Simulation summary

Formula; Space group; Case; Functional; Remark; Result
cadmium indium tin oxide (Cd2In3Sn3O12); I213, No. 199; -; DFT (r2SCAN); -; net magnetic moment μ 0.00 μ_B/atom
niobium tungsten boride (Nb2WB2); P4/mbm, No. 127; partner: Cu(001); DFT (r2SCAN); -; "work of adhesion at the interface with Cu(001) calculated with the r2SCAN functional 3.41 J/m^2; wetting ratio with the copper (001) surface calculated using the r²SCAN meta-GGA 0.98; r²SCAN-calculated excess energy per unit area of the interface with Cu(001) 1.56 J/m^2"
Hf-Ru-Pd-In compound HfRu2PdIn2; P4/mmm, No. 123; partner: GaN(10-10), face: (1 0 1); DFT (r2SCAN); -; "r2SCAN-calculated adhesion work W_adh at the interface with GaN(10−10) 2.32 J/m^2; wetting ratio on GaN(10−10) (r2SCAN) 0.54"
ZrO2(001) (baddeleyite type)/Nb(110) interface; -; -; r2SCAN+rVV10 with HSE06 band edges; -; n-type SBH 1.03 eV
InSb(110) with a RbI(110) overlayer; -; -; r2SCAN+rVV10; -; "interface separation energy 0.205 J/m^2; shortest interatomic distance across the interface 3.02 angstrom; interface dipole -0.686 eV"
trigonal La2O3(0001) with a Ti2AlN(0001) overlayer; -; -; r2SCAN+rVV10; -; "shortest interatomic distance across the interface 2.08 angstrom; interface dipole 3.02 eV"
Bi2Se3(0001) with a BaF2(111) overlayer; -; -; r2SCAN+rVV10; -; "interface separation energy 0.315 J/m^2; shortest interatomic distance across the interface 3.33 angstrom; interface dipole -0.0702 eV"
zirconium niobium aluminum carbide (ZrNb2AlC2); P63/mmc, No. 194; -; DFT (r2SCAN); -; volume 14.1 Å³/atom
lead titanium oxide (PbTi3O7); P21/m, No. 11; -; DFT (r2SCAN); -; volume 12.2 Å³/atom
Im-3m Mo(110) on P42/mnm MgF2(100); -; -; r2SCAN+rVV10; this method failed a lab check: work of separation; interface separation energy 0.884 J/m^2
HfB2(0001) contact on MgCl2(0001); -; -; r2SCAN+rVV10 with HSE06 band edges; this method failed a lab check: a barrier's change between two metals on one substrate; "n-type SBH 4.03 eV; p-type SBH 2.97 eV"
hafnium iridium antimonide (Hf5Ir2Sb); I4/mcm, No. 140; -; DFT (r2SCAN); -; enthalpy of formation -0.69 eV/atom
LaGa2(0001) contact on AlN(11-20); -; -; r2SCAN+rVV10 with HSE06 band edges; this method failed a lab check: a barrier's change between two metals on one substrate; "n-type SBH 2.64 eV; p-type SBH 3.00 eV"
InAlP (In content 31.25%)/AlP heterojunction grown on GaAs(001); -; -; HSE06+SOC; -; "conduction band offset Ec(AlP) − Ec(In0.3125Al0.6875P) -0.286 eV; valence band offset Ev(In0.3125Al0.6875P) − Ev(AlP) 0.0853 eV; calculated Eg(In0.3125Al0.6875P) 2.09 eV; calculated Eg(AlP) 1.89 eV"
Ge(100) on cubic SrZrO3(100); -; -; r2SCAN+rVV10 with HSE06 band edges; -; "valence band offset Ev(Ge) − Ev(SrZrO3) 3.91 eV; conduction band offset Ec(Ge) − Ec(SrZrO3) -0.271 eV"
CuAlSe2(110) on Ga2Se3(010); -; -; r2SCAN+rVV10 with HSE06 band edges; -; "valence band offset Ev(CuAlSe2) − Ev(Ga2Se3) 0.438 eV; conduction band offset Ec(CuAlSe2) − Ec(Ga2Se3) 0.692 eV"